With r2SCAN meta-GGA, we obtain for Ti4Te5S (C2/m) a S-site V_zz of -2.25 ×10²¹ V/m², a η_Q(S) of 0.26, a magnitude of e²qQ/h at the S site of 3.78 MHz and a position of the highest-frequency peak in the sulfur NQR spectrum of 1.91 MHz.
With r²SCAN+rVV10 shifted to the HSE06 gap, we obtain for neptunium tribromide (NpBr3) (P63/m) a n_⊥c (λ = 589 nm) of 2.06 and a c-axis refractive index at 589 nm of 2.12.